Calculated properties

| Compound | Symmetry | Functional | B0 [GPa] |
|---|---|---|---|
| In2Ti4CN | P-3m1 | PBEsol | 144 |